1. CsAgMnBr₄ [P2₁/m]: HSE06 highest Mn on-site moment magnitude within atom-centered spheres 4.39 Bohr magnetons
2. AcH3F6 [R3m]: r2SCAN mh* (ab plane) 5.3 m_0, mh* (∥ c) 8.0 m_0
3. Rb₂CoF₅ [Pmmm]: r2SCAN+U conduction-band density-of-states effective mass 30 m_0, conduction band effective density of states Nc at 300 K 4.1e+21 cm^-3, separation between the lowest conduction band and the next one of the same spin 0.05 eV, effective hole mass for density of states calculations 28 m_0, NV (300 K) 3.8e+21 cm^-3, splitting between the top valence band and the next same-spin band 0.17 eV
4. KBeScSe₃ [Cmcm]: r2SCAN mean atomic volume 24.2 Å³/atom
5. CrVO4 [Imma]: r2SCAN+U average spin moment per Cr atom including induced moments 3 Bohr magnetons
6. ThPuBr₆ [R3̄]: HSE06 calculated min. direct gap 1.30 eV
7. Na₄Ag₃PbF₁₂ [Im3̄]: r2SCAN mean atomic volume 13.6 Å³/atom
8. Ce₃Os [Pnma]: r2SCAN orbital-resolved DOS at EF for Ce 5d (eV⁻¹ per Ce atom) 0.69, orbital-resolved DOS at EF for Ce 4f (eV⁻¹ per Ce atom) 1.39, orbital-resolved DOS at EF for Os 5d (eV⁻¹ per Os atom) 0.25